Relaxed structures from a DFT study of Ti on Si's site at the perfect 60° dislocation in Si (Fd-3m)

They can include metastable forms and reference structures, such as a clean host or a free molecule. Learned potentials proposed many of the starting structures, and made any amorphous part.

The defect in the dipole's cell (Si575Ti, charge +1, net moment 1 μB), relaxed in r2SCAN:
576
Lattice="18.2425 -18.9558 -1.0481 21.6862 18.9558 0.6063 0 0 15.3992" pbc="T T T"
Si 23.81 -0.379 -0.185
Si 25.939 0.501 -0.202
Si 17.62 -2.765 -0.062
Si 19.825 -16.201 0.013
Si 22.111 -15.399 0.025
Si 22.267 -5.909 0.049
Si 15.471 -3.607 0.007
Si 22.107 -3.545 -0.034
Si 24.312 -2.703 -0.027
Si 15.482 -15.423 0.078
Si 15.638 -13.074 0.14
Si 22.279 -13.027 0.073
Si 24.553 -12.259 0.114
Si 17.847 -12.246 0.092
Si 17.895 -9.887 0.109
Si 24.601 -9.859 0.109
Si 20.107 -9.078 0.083
Si 13.489 -6.858 0.146
Si 20.055 -6.714 0.052
Si 26.849 -6.616 0.121
Si 15.632 -5.964 0.087
Si 29.08 -3.254 0.138
Si 11.299 -3.183 0.143
Si 13.519 -9.183 0.176
Si 26.857 -9.053 0.169
Si 29.107 -5.741 0.189
Si 11.316 -9.939 0.339
Si 10.891 -0.935 0.333
Si 31.537 -2.599 0.376
Si 9.13 -6.15 0.481
Si 38.795 -0.426 0.52
Si 6.917 -6.796 0.601
Si 9.145 -3.863 0.588
Si 32.154 -0.269 0.559
Si 34.466 0.449 0.576
Ti 29.488 -0.16 0.732
Si 4.994 -2.753 0.756
Si 34.936 2.77 0.751
Si 30.719 3.678 0.881
Si 32.982 6.695 0.879
Si 5.436 -0.416 0.971
Si 7.71 0.308 1.04
Si 1.147 0.41 0.977
Si 30.761 5.998 0.99
Si 28.719 2.471 1.117
Si 8.4 2.62 1.135
Si 28.602 9.853 1.134
Si 10.84 3.294 1.342
Si 10.842 5.75 1.296
Si 26.463 6.771 1.317
Si 13.089 9.07 1.315
Si 26.413 9.098 1.297
Si 24.311 13.052 1.346
Si 17.675 5.915 1.429
Si 24.301 5.934 1.382
Si 13.094 6.641 1.359
Si 19.887 6.71 1.425
Si 19.839 9.073 1.398
Si 15.346 9.868 1.375
Si 22.052 9.874 1.371
Si 22.101 12.233 1.395
Si 15.397 12.263 1.377
Si 17.671 13.023 1.416
Si 24.463 15.406 1.419
Si 15.618 2.726 1.492
Si 22.309 2.756 1.526
Si 17.826 3.549 1.509
Si 24.465 3.585 1.459
Si 17.835 15.391 1.47
Si 20.122 16.187 1.479
Si 13.97 -0.461 1.674
Si 20.527 -0.408 1.723
Si 16.108 0.388 1.661
Si 22.701 0.417 1.728
Si 27.221 0.008 1.78
Si 18.765 -15.395 1.949
Si 18.753 -3.566 1.879
Si 25.579 -3.384 1.926
Si 14.373 -2.813 1.926
Si 20.937 -2.753 1.867
Si 16.526 -16.233 1.976
Si 18.939 -13.031 2.005
Si 21.18 -12.223 1.999
Si 21.236 -9.849 2.007
Si 16.795 -9.099 2.037
Si 23.478 -9.045 2.023
Si 16.738 -6.745 2.012
Si 23.448 -6.651 1.985
Si 18.922 -5.926 1.967
Si 25.694 -5.804 2.022
Si 12.362 -3.917 2.046
Si 27.867 -2.45 2.016
Si 14.572 -12.265 2.072
Si 14.61 -9.929 2.097
Si 27.978 -9.907 2.111
Si 30.239 -6.599 2.142
Si 12.431 -6.202 2.122
Si 32.528 -5.865 2.246
Si 10.231 -9.19 2.299
Si 32.649 -3.476 2.308
Si 10.227 -6.885 2.362
Si 34.997 -2.756 2.357
Si 5.869 -5.973 2.548
Si 8.125 -2.957 2.547
Si 35.501 -0.425 2.463
Si 37.774 0.386 2.459
Si 31.043 0.688 2.529
Si 5.94 -3.645 2.648
Si 33.932 3.611 2.701
Si 10.844 -0.904 2.778
Si 31.724 2.919 2.8
Si 34.05 5.937 2.784
Si 2.19 -0.403 2.902
Si 4.478 0.403 2.939
Si 8.566 -0.674 2.961
Si 4.955 2.742 2.997
Si 29.716 6.779 2.953
Si 29.696 9.09 3.022
Si 7.301 3.468 3.062
Si 27.751 3.474 3.146
Si 7.423 5.863 3.094
Si 27.601 5.863 3.147
Si 9.71 6.609 3.197
Si 11.965 9.916 3.22
Si 25.322 9.909 3.211
Si 12.146 2.626 3.321
Si 14.285 5.882 3.304
Si 16.519 6.696 3.342
Si 23.193 6.725 3.305
Si 16.484 9.076 3.309
Si 23.142 9.078 3.286
Si 18.724 9.861 3.323
Si 18.778 12.229 3.338
Si 25.353 12.24 3.255
Si 21.019 13.027 3.331
Si 25.57 2.819 3.409
Si 14.392 3.497 3.381
Si 21.174 3.562 3.433
Si 21.007 5.919 3.354
Si 21.193 15.387 3.393
Si 23.438 16.213 3.372
Si 12.685 0.304 3.502
Si 18.99 2.752 3.454
Si 17.216 -0.421 3.628
Si 19.378 0.405 3.62
Si 23.904 -0.383 3.675
Si 26.062 0.515 3.73
Si 22.115 -3.544 3.807
Si 17.633 -2.764 3.794
Si 24.332 -2.717 3.835
Si 19.825 -16.199 3.864
Si 15.478 -15.426 3.91
Si 22.107 -15.392 3.873
Si 22.277 -13.023 3.921
Si 17.847 -12.248 3.937
Si 20.107 -9.078 3.929
Si 20.055 -6.713 3.895
Si 15.641 -5.957 3.942
Si 22.27 -5.909 3.896
Si 15.487 -3.602 3.852
Si 11.22 -3.007 3.855
Si 15.637 -13.074 3.975
Si 24.55 -12.255 3.958
Si 17.894 -9.887 3.954
Si 24.601 -9.858 3.956
Si 26.855 -9.053 4.013
Si 13.514 -6.874 4.05
Si 26.854 -6.618 3.969
Si 29.104 -5.729 4.033
Si 29.125 -3.264 3.996
Si 13.545 -9.184 4.055
Si 11.339 -9.907 4.197
Si 31.55 -2.631 4.232
Si 9.137 -6.112 4.314
Si 32.185 -0.323 4.288
Si 6.925 -6.778 4.437
Si 9.136 -3.81 4.409
Si 38.804 -0.431 4.376
Si 34.48 0.409 4.389
Si 5.017 -2.754 4.622
Si 34.94 2.739 4.577
Si 33.015 6.742 4.742
Si 1.135 0.414 4.822
Si 30.788 3.793 4.786
Si 5.534 -0.427 4.862
Si 30.801 6.086 4.861
Si 7.878 0.288 4.978
Si 8.432 2.627 4.995
Si 26.469 6.755 5.047
Si 28.606 9.865 4.968
Si 10.848 5.755 5.149
Si 26.419 9.088 5.082
Si 28.709 2.922 5.238
Si 10.856 3.302 5.2
Si 24.303 5.944 5.223
Si 13.098 6.644 5.209
Si 13.091 9.072 5.166
Si 19.839 9.074 5.249
Si 15.347 9.869 5.225
Si 22.053 9.875 5.219
Si 22.102 12.236 5.246
Si 15.398 12.263 5.23
Si 24.315 13.052 5.203
Si 15.608 2.729 5.339
Si 24.448 3.598 5.316
Si 17.672 5.913 5.28
Si 19.886 6.71 5.276
Si 17.673 13.019 5.267
Si 17.841 15.384 5.325
Si 24.477 15.409 5.282
Si 20.123 16.184 5.329
Si 22.302 2.758 5.367
Si 17.822 3.545 5.358
Si 13.839 -0.502 5.497
Si 16.004 0.379 5.495
Si 22.707 0.419 5.547
Si 20.545 -0.41 5.553
Si 18.764 -3.568 5.73
Si 20.947 -2.754 5.714
Si 27.257 -0.32 5.687
Si 16.516 -16.232 5.821
Si 18.758 -15.402 5.8
Si 21.17 -12.237 5.85
Si 23.42 -6.698 5.835
Si 18.934 -5.926 5.817
Si 12.292 -3.741 5.81
Si 25.545 -3.5 5.792
Si 14.377 -2.81 5.763
Si 18.93 -13.041 5.855
Si 14.601 -12.274 5.926
Si 21.221 -9.868 5.856
Si 16.806 -9.094 5.888
Si 23.459 -9.078 5.873
Si 16.75 -6.739 5.862
Si 12.389 -6.066 5.939
Si 25.654 -5.881 5.874
Si 27.793 -2.634 5.863
Si 14.634 -9.948 5.956
Si 27.977 -9.903 5.959
Si 30.237 -6.598 5.988
Si 10.242 -9.148 6.144
Si 32.529 -5.873 6.105
Si 10.223 -6.846 6.205
Si 32.663 -3.488 6.156
Si 35.004 -2.76 6.211
Si 35.506 -0.43 6.302
Si 37.777 0.383 6.314
Si 31.405 0.646 6.263
Si 5.888 -5.972 6.399
Si 8.188 -2.958 6.418
Si 29.121 0.867 6.389
Si 5.984 -3.639 6.51
Si 34.007 3.627 6.541
Si 31.822 2.935 6.635
Si 34.08 5.952 6.632
Si 2.166 -0.401 6.737
Si 4.436 0.413 6.751
Si 4.952 2.747 6.839
Si 29.708 6.846 6.807
Si 8.766 -0.731 6.917
Si 7.299 3.482 6.902
Si 7.42 5.872 6.938
Si 29.703 9.145 6.871
Si 27.571 3.861 7.044
Si 27.509 6.145 7.017
Si 9.709 6.615 7.044
Si 25.345 9.872 7.044
Si 23.148 9.083 7.135
Si 11.965 9.919 7.07
Si 25.374 12.217 7.095
Si 12.15 2.597 7.18
Si 25.551 2.794 7.239
Si 14.39 3.489 7.235
Si 14.282 5.876 7.156
Si 21.016 5.919 7.201
Si 16.516 6.693 7.192
Si 23.202 6.734 7.152
Si 16.482 9.074 7.159
Si 18.722 9.859 7.174
Si 18.775 12.227 7.191
Si 21.015 13.025 7.181
Si 21.185 15.385 7.244
Si 23.424 16.214 7.218
Si 18.991 2.753 7.302
Si 21.175 3.56 7.282
Si 17.214 -0.416 7.442
Si 12.749 0.281 7.426
Si 19.388 0.405 7.447
Si 23.817 -0.4 7.51
Si 25.954 0.448 7.499
Si 17.628 -2.758 7.635
Si 19.826 -16.204 7.716
Si 22.111 -15.403 7.726
Si 20.05 -6.72 7.749
Si 22.261 -5.921 7.747
Si 15.479 -3.596 7.705
Si 22.105 -3.557 7.662
Si 24.312 -2.734 7.679
Si 15.489 -15.431 7.771
Si 15.643 -13.08 7.836
Si 22.276 -13.033 7.773
Si 24.549 -12.267 7.812
Si 17.848 -12.249 7.79
Si 17.894 -9.89 7.806
Si 24.596 -9.871 7.808
Si 20.104 -9.083 7.781
Si 13.503 -6.832 7.844
Si 26.845 -6.641 7.821
Si 15.644 -5.949 7.786
Si 29.1 -3.3 7.845
Si 11.3 -3.179 7.842
Si 13.545 -9.15 7.874
Si 26.851 -9.068 7.867
Si 29.098 -5.751 7.889
Si 11.346 -9.88 8.039
Si 10.89 -0.932 8.031
Si 31.542 -2.631 8.066
Si 9.131 -6.145 8.18
Si 38.802 -0.429 8.241
Si 32.238 -0.327 8.194
Si 34.51 0.399 8.246
Si 6.917 -6.788 8.3
Si 9.145 -3.859 8.287
Si 34.958 2.734 8.432
Si 4.993 -2.757 8.455
Si 30.803 3.845 8.583
Si 33.031 6.771 8.577
Si 5.431 -0.418 8.672
Si 7.706 0.306 8.74
Si 1.15 0.407 8.689
Si 30.817 6.129 8.69
Si 29.051 0.905 8.838
Si 8.398 2.619 8.834
Si 28.601 9.863 8.833
Si 28.642 3.155 8.95
Si 10.84 3.294 9.041
Si 10.841 5.75 8.995
Si 26.436 6.817 8.988
Si 13.089 9.069 9.015
Si 26.401 9.13 8.982
Si 24.317 13.039 9.04
Si 24.442 3.589 9.149
Si 17.677 5.919 9.128
Si 24.293 5.941 9.077
Si 13.093 6.641 9.058
Si 19.891 6.712 9.122
Si 19.842 9.075 9.097
Si 15.347 9.862 9.078
Si 22.055 9.878 9.068
Si 22.102 12.235 9.094
Si 15.398 12.255 9.084
Si 17.672 13.018 9.122
Si 24.464 15.397 9.117
Si 15.62 2.73 9.192
Si 22.296 2.753 9.224
Si 17.829 3.553 9.208
Si 17.841 15.385 9.182
Si 20.125 16.185 9.187
Si 13.973 -0.455 9.374
Si 20.526 -0.411 9.418
Si 27.181 -0.288 9.443
Si 16.111 0.392 9.36
Si 22.698 0.412 9.416
Si 18.754 -3.566 9.578
Si 25.539 -3.494 9.636
Si 14.378 -2.806 9.626
Si 20.937 -2.756 9.563
Si 16.524 -16.239 9.676
Si 18.761 -15.402 9.651
Si 18.931 -13.04 9.706
Si 21.17 -12.237 9.699
Si 21.221 -9.869 9.707
Si 16.8 -9.097 9.737
Si 23.458 -9.077 9.723
Si 16.74 -6.743 9.712
Si 23.419 -6.697 9.684
Si 18.924 -5.926 9.667
Si 25.653 -5.878 9.72
Si 12.367 -3.907 9.746
Si 27.777 -2.601 9.696
Si 14.583 -12.261 9.768
Si 14.616 -9.924 9.795
Si 27.975 -9.915 9.811
Si 30.231 -6.613 9.839
Si 12.439 -6.19 9.822
Si 10.242 -9.163 10.002
Si 32.521 -5.878 9.954
Si 32.64 -3.493 9.996
Si 31.152 0.714 10
Si 10.234 -6.864 10.065
Si 34.985 -2.76 10.062
Si 8.126 -2.957 10.248
Si 35.477 -0.429 10.178
Si 37.756 0.381 10.179
Si 5.87 -5.974 10.252
Si 5.941 -3.646 10.35
Si 31.762 2.938 10.449
Si 33.965 3.618 10.367
Si 10.845 -0.901 10.477
Si 34.063 5.947 10.472
Si 2.189 -0.408 10.613
Si 4.477 0.4 10.644
Si 8.567 -0.673 10.661
Si 4.952 2.74 10.699
Si 29.724 6.825 10.663
Si 29.704 9.127 10.729
Si 7.299 3.465 10.762
Si 7.42 5.859 10.794
Si 27.612 3.758 10.941
Si 27.545 6.072 10.898
Si 9.708 6.604 10.897
Si 11.963 9.909 10.922
Si 25.323 9.906 10.922
Si 12.147 2.627 11.021
Si 14.285 5.883 11.004
Si 16.521 6.696 11.043
Si 23.191 6.732 11.003
Si 16.485 9.076 11.013
Si 23.141 9.083 10.987
Si 18.726 9.86 11.026
Si 18.78 12.228 11.043
Si 25.355 12.237 10.959
Si 21.021 13.026 11.034
Si 25.539 2.809 11.087
Si 14.393 3.499 11.081
Si 21.171 3.562 11.134
Si 21.007 5.92 11.054
Si 21.194 15.386 11.1
Si 23.44 16.206 11.075
Si 12.686 0.306 11.202
Si 18.988 2.752 11.155
Si 17.218 -0.421 11.328
Si 19.38 0.406 11.318
Si 26.052 0.501 11.343
Si 23.897 -0.384 11.363
Si 22.104 -3.55 11.511
Si 17.636 -2.763 11.494
Si 24.316 -2.728 11.525
Si 19.82 -16.202 11.567
Si 15.47 -15.432 11.605
Si 22.103 -15.396 11.576
Si 22.273 -13.029 11.622
Si 17.842 -12.252 11.639
Si 20.103 -9.083 11.631
Si 20.05 -6.718 11.597
Si 15.645 -5.955 11.642
Si 22.263 -5.917 11.595
Si 15.49 -3.6 11.552
Si 11.222 -3.003 11.557
Si 15.631 -13.078 11.675
Si 24.546 -12.263 11.66
Si 17.89 -9.891 11.657
Si 24.593 -9.869 11.657
Si 26.848 -9.069 11.715
Si 13.517 -6.871 11.75
Si 26.837 -6.644 11.668
Si 29.085 -5.756 11.732
Si 29.072 -3.307 11.677
Si 13.551 -9.18 11.754
Si 11.346 -9.898 11.895
Si 31.485 -2.644 11.897
Si 9.14 -6.106 12.02
Si 31.992 -0.308 11.966
Si 6.927 -6.772 12.145
Si 9.137 -3.806 12.112
Si 38.785 -0.429 12.093
Si 34.358 0.419 12.064
Si 5.02 -2.755 12.323
Si 34.927 2.734 12.26
Si 33.029 6.753 12.432
Si 1.123 0.412 12.531
Si 30.843 3.804 12.452
Si 5.539 -0.428 12.563
Si 30.817 6.097 12.553
Si 7.882 0.287 12.678
Si 8.433 2.626 12.696
Si 28.607 9.873 12.683
Si 26.447 6.807 12.834
Si 26.41 9.127 12.828
Si 28.708 3.098 12.868
Si 10.856 3.302 12.901
Si 10.848 5.755 12.851
Si 24.295 5.953 12.924
Si 13.098 6.644 12.911
Si 13.09 9.071 12.867
Si 15.346 9.869 12.93
Si 22.053 9.874 12.923
Si 22.104 12.233 12.948
Si 15.396 12.264 12.934
Si 24.318 13.047 12.909
Si 15.607 2.727 13.04
Si 24.441 3.609 13.003
Si 17.673 5.911 12.981
Si 19.887 6.707 12.978
Si 19.84 9.071 12.951
Si 17.67 13.021 12.971
Si 17.831 15.388 13.028
Si 24.48 15.404 12.984
Si 20.116 16.185 13.034
Si 22.298 2.761 13.072
Si 17.822 3.543 13.06
Si 13.839 -0.504 13.197
Si 16.004 0.378 13.196
Si 22.706 0.422 13.241
Si 20.544 -0.408 13.254
Si 27.185 -0.289 13.347
Si 18.761 -3.569 13.433
Si 20.943 -2.753 13.416
Si 16.498 -16.231 13.523
Si 18.747 -15.403 13.501
Si 23.419 -6.693 13.536
Si 18.932 -5.927 13.519
Si 12.292 -3.744 13.511
Si 25.531 -3.488 13.487
Si 14.377 -2.813 13.464
Si 27.775 -2.599 13.541
Si 18.926 -13.041 13.556
Si 14.593 -12.279 13.626
Si 21.168 -12.237 13.55
Si 21.22 -9.867 13.558
Si 16.802 -9.097 13.59
Si 23.459 -9.075 13.573
Si 16.748 -6.742 13.564
Si 12.388 -6.071 13.64
Si 25.654 -5.872 13.571
Si 14.629 -9.954 13.657
Si 27.976 -9.903 13.661
Si 30.234 -6.596 13.683
Si 10.242 -9.158 13.845
Si 32.519 -5.854 13.803
Si 32.629 -3.456 13.831
Si 10.223 -6.853 13.907
Si 34.977 -2.746 13.908
Si 35.406 -0.404 13.993
Si 37.719 0.391 14.015
Si 31.29 0.677 13.996
Si 28.97 1.054 13.953
Si 5.887 -5.969 14.105
Si 8.188 -2.957 14.121
Si 5.986 -3.638 14.213
Si 34.009 3.62 14.227
Si 31.822 2.938 14.331
Si 34.071 5.943 14.329
Si 2.171 -0.401 14.435
Si 4.44 0.414 14.45
Si 4.953 2.748 14.539
Si 29.717 6.825 14.513
Si 8.769 -0.731 14.618
Si 7.3 3.483 14.603
Si 7.42 5.872 14.64
Si 29.706 9.128 14.576
Si 9.709 6.614 14.747
Si 27.666 3.783 14.847
Si 27.534 6.088 14.761
Si 23.147 9.081 14.84
Si 11.964 9.918 14.773
Si 25.338 9.885 14.78
Si 25.372 12.227 14.813
Si 12.149 2.595 14.881
Si 25.568 2.832 14.918
Si 14.389 3.487 14.935
Si 14.282 5.874 14.857
Si 21.014 5.917 14.906
Si 16.516 6.69 14.893
Si 23.2 6.729 14.86
Si 16.482 9.071 14.86
Si 18.721 9.858 14.874
Si 18.776 12.225 14.89
Si 21.016 13.023 14.881
Si 21.186 15.383 14.942
Si 23.424 16.215 14.916
Si 18.99 2.749 15.005
Si 21.175 3.557 14.988
Si 17.211 -0.422 15.143
Si 12.749 0.279 15.126
Si 19.387 0.401 15.149
